Calculations on a free-standing (-111) film of 5 cation layers cut from monoclinic (P21/c) HfO2 (with 4 × (O replaced by NH) on each face per 44 Å² cell) with r²SCAN+rVV10 (remark: not checked against measurements) yield a surface stress f along the 6.69 Å cell axis (f > 0 for tension) of 2.27 N/m, a surface stress in the in-plane direction orthogonal to the 6.69 Å edge of the surface cell (positive values tensile) of 2.44 N/m and a shear surface stress abs(f_12) (axis 1 along the 6.69 Å lattice vector) of 0.28 N/m. Calculations on interstitial N in HfZrO4 (space group Pc) (polar orthorhombic phase, Hf and Zr in alternate (001) planes, charge -2, spin 1/2, about C1 symmetry, nucleus: Zr with 1 N at 2.11 Å and 7 O at 2.14 to 2.61 Å, 2.11 Å from the atom with the most spin) with r²SCAN on HSE06 geometries (remark: this charge is never the stable one; the isotropic part lacks core polarization; in a test radical the isotropic part was over 25% off the all-electron value) yield a ⁹¹Zr anisotropic hyperfine coupling constant b (A∥ = a + 2b) of -1.24 MHz. Calculations on HfCl4 adsorbed on a full inhibitor layer of (dimethylamino)trimethylsilane (bound by SiMe3(NMe2) → SiC5H14N* + ½ H2; 1.9 per nm²), less one molecule per cell, on pristine Ru(0001) (in-plane cell area 1.57 nm²) with r²SCAN+rVV10 (remark: not checked against measurements) yield a ΔE_ads for the molecularly adsorbed state (negative = stable) of -3.18 eV. With RPBE//rev-vdW-DF2, we obtain for the reaction SiBrCl2* → SiCl2* + Br* on Si-terminated C49-TiSi2(021) (axes a < c < b) (remark: not checked against measurements) a ΔE_rxn (species adsorbed separately) of -0.59 eV. Calculations on Sr-doped antipolar orthorhombic Pbca ZrO2 with 3.12% Sr on the cation sites and 1.56% charge-compensating O vacancies on the O sites (+2% biaxial strain relative to the polar phase's (111) plane, lowest-energy orientation for this phase, one Zr31SrO63 SQS cell) with HSE06 on r²SCAN+rVV10 geometries (remark: not checked against measurements) yield a theoretical band gap (counting any defect levels) of 5.26 eV. Calculations on an O atom (bonded to 2 In and 2 Zn; 3.17 Å from the defect) at an O vacancy (charge 0; the missing O was bonded to 1 In, 1 Ga and 1 Zn; nearest metals Ga at 1.4 Å, In at 1.8 Å, Zn at 2.4 Å, Zn at 3.2 Å and Zn at 3.3 Å) in amorphous In-Ga-Zn oxide (In:Ga:Zn = 1:1:2) with HSE06 on r²SCAN geometries (remark: such values missed their lab check; a learned potential made the glass) yield a ¹⁷O quadrupole coupling C_Q (eQV_zz/h) of 2.41 MHz. Calculations on 2H-MoSe2 (P63/mmc) with N on 2.08% of the Se sites (6.7×10²⁰ cm⁻³) (bulk layered crystal, periodic array of neutral dopants, at the undoped r2SCAN+rVV10 lattice, no spin-orbit coupling) with LAK on r²SCAN+rVV10 geometries (remark: not checked against measurements; its carriers are neither clearly free nor bound) yield a CBM energy of the doped crystal relative to the pristine CBM, after alignment at the host cores of 0.062 eV, a conduction-band-edge spectral weight after doping of 92 %, a proportion of the CBM wavefunction residing on N of 0.3 % and a conduction-band-edge spin splitting ΔE_c (minority − majority) of 0.020 eV. Calculations on the aqueous cleavage of the Si-Si bond of Si(OH)3-SiH3 (a cluster model of silicon) by OH⁻ (3 further explicit waters, etchant at 1 mol/L, associative path) with r²SCAN-D4/SMD//B3LYP-D4 (remark: this method missed its lab check) yield a reactant-complex free energy at 25 °C, referenced to the free reactants of -21.6 kJ mol⁻¹, a Gibbs energy of activation for TS1 measured from the separated reactants (Si-O formation and H transfer, 25 °C) of 27.8 kJ mol⁻¹, a relative Gibbs energy of intermediate 1 (adduct, 25 °C, separated reactants = 0) of 13.4 kJ mol⁻¹, a Gibbs energy change from the separated reactants to transition state 2 (Si–Si bond scission) at 25 °C of 21.5 kJ mol⁻¹, a ΔG(IM2) relative to isolated reactants (bond cleaved, new group on central atom, T = 25 °C) of -25.6 kJ mol⁻¹ and a relative Gibbs energy of the third transition state (hydrogen transfer, 25 °C, separated reactants = 0) of -26.6 kJ mol⁻¹. Calculations on a Ga atom (bonded to 5 O; 3.04 Å from the defect) at an O vacancy holding two H (charge +2; as one H on metal and a hydroxyl; the missing O was bonded to 4 In; nearest metals In at 2.1 Å, In at 2.2 Å, In at 2.3 Å, In at 2.6 Å and In at 3.6 Å) in amorphous In-Ga oxide (In:Ga = 2:1) with HSE06 on r²SCAN geometries (remark: such values missed their lab check; a learned potential made the glass) yield a ⁷¹Ga quadrupolar coupling constant C_Q of 13.9 MHz. With r²SCAN-D4//ωB97X-D3(BJ), we obtain for the Mo(C2H4)(CO)4⁻ + CO channel of dissociative attachment to Mo(C2H4)(CO)5 in the gas phase (remark: not checked against measurements) a reaction threshold energy from thermochemistry at 0 K of -0.20 eV. Calculations on the gas-phase ion-pair formation e⁻ + Ti(CF3)(OMe)3 → Ti(OMe)3⁺ + CF3⁻ + e⁻ with ωB97M-V//ωB97X-D3(BJ) (remark: not checked against measurements) yield a reaction threshold energy from thermochemistry at 0 K of 7.51 eV. With ωB97M-V//ωB97X-D3(BJ), we obtain for gaseous CN (name: cyano radical) a N 2p character of the orbital vacated on vertical ionization of 58 %, a C 2p character of the orbital vacated on vertical ionization of 37 %, a weight of the vertical-ionisation hole orbital outside the span of the occupied free-atom shells of 5 % and an rms radius of the orbital vacated by ionization without geometry relaxation of 1.0 Å. Calculations on the reaction NiCp2(g) + 2/3 Si3H8(g) → NiSi2(s) + 2 CpH(g) + 5/3 H2(g) with ωB97M-V with measured sublimation enthalpies and rev-vdW-DF2's formation energy of the solid (remark: this method missed its lab check) yield an enthalpy change of the reaction at 298 K of -2.34 eV. Calculations on gaseous BF3(OH2) (name: aquatrifluoroboron) with CCSD(T)//ωB97X-D3(BJ) (remark: not checked against measurements; not a one-electron transition, so may not be a spectrum's first strong band) yield an anion vertical detachment energy (anion consists of loosely bound fragments) of 6.24 eV. With HSE06, we obtain for Mg substituting for Al (Mg_Al) in In3AlAs4 (space group P-43m) (ordered alloy) a shortest Mg–As bond length, q = -1 of 2.58 Å and a Mg dopant offset from the lattice site at q = -1 of 0.01 Å. Calculations on hexafluoroacetylacetone (enol) adsorbed on AlN(0001), with NH2 on three in four of the top Al atoms and NH3 on the rest (molecular adsorbate, areal density 1.00 nm⁻²) with HSE06-D3//r²SCAN+rVV10 (remark: not checked against measurements; the slab has an unscreened polarization field; at best metastable, as a reacted form is lower in r2SCAN+rVV10) yield an E_ads (negative for stable adsorption) of -0.56 eV. Calculations on P21/c HfO2 with 12.5% of the cations replaced by Gd, charge-balanced by O vacancies at 3.12% site concentration (+2% biaxial strain relative to the polar phase's (111) plane, lowest-energy orientation for this phase, one Hf28Gd4O62 SQS cell) with LDA (remark: not checked against measurements) yield a mean static k value at fixed strain of 18.2, a static permittivity normal to the film at fixed strain, with its long axis at about 55° to the film's normal, its twofold axis at about 55° to the film's normal and the normal within its obtuse angle of 18.6, a mean electronic dielectric constant of 5.01, a lowest principal low-frequency permittivity at constant strain, electronic plus ionic of 15.9, an intermediate principal component of the static permittivity tensor (clamped) of 18.8 and a greatest principal value of the static relative permittivity tensor at zero strain change of 19.9. Calculations on an O atom (bonded to 2 Ga and 1 Zn; 3.87 Å from the defect) at an O vacancy (charge 0; the missing O was bonded to 3 Ga; nearest metals Ga at 1.6 Å, Ga at 1.6 Å, Ga at 2.3 Å, Ga at 3.3 Å and Ga at 3.7 Å) in non-crystalline Ga-Zn oxide of metal composition Ga:Zn = 5:1 with LAK on r²SCAN geometries (remark: such values missed their lab check; a learned potential made the glass) yield a ¹⁷O quadrupole coupling C_Q (eQV_zz/h) of 3.88 MHz. Calculations on electron-induced dipolar dissociation (DD) of an isolated MnH molecule into Mn⁺ and H⁻ with r²SCAN-D4//ωB97X-D3(BJ) (remark: not checked against measurements; a ground state's spin is unsure) yield a reaction threshold energy from thermochemistry at 0 K of 8.31 eV. With r2SCAN, we obtain for AlN (wurtzite), Zn content 12.5% and Mo content 4.17% of cation sites (cell and ions relaxed to zero stress, one Al40Zn6Mo2N48 SQS cell, single ferroelectric domain) (remark: not checked against measurements) a 33 component of the piezoelectric stress tensor e of 1.51 C/m², a 31 component of the piezoelectric stress tensor e of -0.54 C/m², a 15 component of the piezoelectric stress tensor e of -0.26 C/m² and a clamped-film piezoelectric coefficient e31,f of -1.03 C/m². Calculations on Mg substitution for Co at the Σ11 (113)[1-10] symmetric tilt GB in fluorite CoSi2 (0.94 nm² per solute atom) with RPBE (remark: not checked against measurements; the fracture surfaces are metastable) yield a Rice-Wang embrittlement energy per solute atom, signed negative for embrittlers and positive for cohesion enhancers, solute at its lowest-energy site on either fracture surface of -1.35 eV. Calculations on the reaction O-AlMe2* + O3 → O-AlMe(CH2-OOOH)* (oxidant's insertion; following O-H* + AlMe3 → O-AlMe2* + CH4; the grafted Al is bonded to one O and one OH of the surface) on silanol-terminated SiO2(101) in the α-cristobalite structure, α_OH = 4.9 OH/nm² (single silanols only) (in-plane supercell area 1.63 nm²) with transition-state theory on HSE06-D3(BJ)//r²SCAN+rVV10 (remark: not checked against measurements; a lower path may exist; one determinant describes ozone poorly) yield a log10(rate/s⁻¹) per free site from the gas at 1 Torr, 100 °C of -2.6, a log10(rate/s⁻¹) per free site from the gas at 1 Torr, 200 °C of -1.6, a log10(rate/s⁻¹) per free site from the gas at 1 Torr, 300 °C of -1.0, a log10(rate/s⁻¹) per free site from the gas at 1 Torr, 400 °C of -0.5, a log10 of the rate constant in s⁻¹ from the adsorbed state at 100 °C of 5.1 and a log10 of the rate constant in s⁻¹ from the adsorbed state at 200 °C of 6.5. With r2SCAN, we obtain for the bound B–vacancy pair, with the vacancy on the Ni site, in NiAl (space group Pm-3m) (B coordinated by 8 Al and 6 Ni) (remark: not checked against measurements) a ZPE-uncorrected E_bind(B_i–vacancy) with attraction taken as positive of 1.32 eV and a vacancy trapping energy of interstitial boron with zero-point correction (positive when trapping is favorable) of 1.39 eV. With BEEF-vdW on rev-vdW-DF2 geometries, we obtain for an ordered monolayer of the thiol C2H6S (R-SH → RS* + ½ H2, R = ethyl) on clean silver (111) surface (2-molecule cell, 3.97 molecules/nm²) (remark: this kind of calculation missed its lab check; without the metal adatoms that real thiolates bind; such changes were mostly too negative) a work-function modification Δϕ due to the coating of -0.38 eV. With r²SCAN+rVV10, we obtain for the reaction Si-O + H2 → Si-H + H-O of one molecule with one Si-O bond in FSG (SiOF) with 7 at.% F (modeled as Si36F8O68) (attack on Si bonded to 4 O, cleaving one typical 1.62 Å bond to O that bridges 2 Si at 128°) (remark: the glass is a bond-switching model; a higher saddle may lie on the way) a zero-point energy (ZPE) contribution to the transition state energy, referenced to the isolated molecule and the empty glass of 0.13 eV. With rev-vdW-DF2//r²SCAN+rVV10, we obtain for the reaction [C5H14NSi]* + CoCp2 → C5H5* + [C5H14NSi]Co(C5H5)* (CoCp2 = bis(cyclopentadienyl)cobalt) at a full inhibitor layer of (dimethylamino)trimethylsilane (bound by SiMe3(NMe2) → SiC5H14N* + ½ H2; 2.0 per nm²), less one molecule per cell, on pristine Co(0001) (in-plane cell area 1.47 nm²) (remark: not checked against measurements; from a constrained structure, not a true saddle) a transition-state energy relative to the separated reactants of 1.83 eV and a transition-state energy relative to the adsorbed state of 2.97 eV. With ωB97M(2)//PBE0-D3(BJ), we obtain for the gas-phase reaction BCl2(NHEt) → BHCl2 + HN=CHMe (remark: not checked against measurements) a reaction enthalpy change, ΔH_rxn (298 K) of 224.3 kJ mol⁻¹. Calculations on zb-Al0.67Sc0.33N:Gd with Gd on 2.08% of cation sites (zero stress, one Al31Sc16GdN48 special quasirandom structure (SQS)) with PBEsol (remark: not checked against measurements) yield an a-axis lattice constant of 4.551 Å. Calculations on an added Ge atom in organosilicate glass (SiCOH), methyl-to-silicon ratio 2:3 (charge state +2, averaged over the lowest-energy site in each cell) with r2SCAN (remark: the glass is a bond-switching model) yield an atoms-in-molecules (AIM) charge on Ge of 1.43 e and a total spin magnetic moment of 0 Bohr magnetons. With r²SCAN+rVV10, we obtain for atomic N on GaN(0001) with NH2 on 75% and NH3 on 25% of the top Ga atoms (coverage of 0.95 nm⁻²) (remark: the slab has an unscreened polarization field; at best metastable, as a reacted form is lower in r2SCAN+rVV10) a closest nonbonded contact between adsorbate N and surface H of 2.59 Å. Calculations on a Cl interstitial (Cl_i) in Si-I (lowest-energy structure taken separately for each charge) with HSE06 yield a lowest eigenvalue of the elastic dipole tensor in charge state 0 (positive for lattice expansion) of 5.1 eV, an intermediate eigenvalue of the elastic dipole tensor in charge state 0 (positive for lattice expansion) of 6.6 eV and a largest eigenvalue of the defect force-dipole tensor at charge 0 (positive when the defect expands the lattice) of 21.8 eV. With RPBE//rev-vdW-DF2, we obtain for adsorbed O2 on Rh(111) with preadsorbed Cl at 4.0 atoms/nm² (slab cell with a surface area of 1.01 nm²) (remark: the same calculation in rev-vdW-DF2 missed its lab check on clean surfaces) an adsorption energy (negative values indicate binding) of -0.72 eV.